First-principles data

[ωB97M-V//r²SCAN+rVV10] CO on Si(111) whose top Si atoms each carry one CH3, not dissociated, surface concentration 0.87E14 cm-2 (remark: not checked against measurements): binding energy to the surface (negative if bound) = -0.10 eV
[RPBE-D3//r²SCAN+rVV10] HCl on α-cristobalite SiO2(101) with 2.4 trimethylsiloxy and 2.4 OH groups per nm², not dissociated, surface concentration 0.61E14 cm-2 (remark: not checked against measurements; distant slab atoms move, so it may depend on the cell's size; one of several forms of this termination): binding energy to the surface (negative if bound) = -0.41 eV
[r²SCAN+rVV10] Al(OEt)3 adsorbed on hydroxylated α-Al2O3(0001), with 15.3 bridging OH per nm², not dissociated, surface concentration 0.73E14 cm-2 (remark: not checked against measurements; counts from the monomer, though the vapour can be largely dimers): binding energy to the surface (negative if bound) = -2.91 eV
[rev-vdW-DF2//r²SCAN+rVV10] Zr(NEtMe)4 adsorbed on β-Si3N4(0001) with 6.0 F and 6.0 NH per nm², not dissociated, surface concentration 0.67E14 cm-2 (remark: not checked against measurements): binding energy to the surface (negative if bound) = -0.63 eV
[rev-vdW-DF2//r²SCAN+rVV10] adsorbed Co(CO)3(NO) on clean anatase-TiO2(101), not dissociated, surface concentration 0.86E14 cm-2 (remark: not checked against measurements): binding energy to the surface (negative if bound) = -0.53 eV
[RPBE//rev-vdW-DF2] SiH4/Rh(111) with 1.9 acac nm⁻² preadsorbed, 1.57 nm² cell, acac: acetylacetonate (remark: the same calculation in rev-vdW-DF2 missed its lab check on clean surfaces; an adsorbed state may be short-lived; it may split as it lands): ΔE_ads (negative for stable adsorption) = 0.37 eV
[ωB97M-V//r²SCAN+rVV10] C2H6/m-HfO2(-111) (clean surface), not dissociated, surface concentration 0.76E14 cm-2: binding energy to the surface (negative if bound) = -0.45 eV
[r²SCAN+rVV10] AlCl3(ads) on clean Ru(10-10), not dissociated, surface concentration 1.09E14 cm-2 (remark: this method missed its lab check; counts from the monomer, though the vapour can be largely dimers): binding energy to the surface (negative if bound) = -3.64 eV
[r²SCAN+rVV10//rev-vdW-DF2] TiF3(ads) on TiN(100) with N/Ti termination (remark: the same calculation in rev-vdW-DF2 missed its lab check): ΔE_ads (negative for stable adsorption) = -2.93 eV, formation energy (reference species: Ti(s), HF(g), H2(g)) = -6.40 eV
[r²SCAN+rVV10//rev-vdW-DF2] SiH2Cl2 adsorbed on Mo(321) (remark: the same calculation in rev-vdW-DF2 missed its lab check; some starts fell apart, so it may be short-lived): ΔE_ads (negative for stable adsorption) = -0.97 eV, formation energy (gas-phase references: HCl, SiH4, H2) = -2.63 eV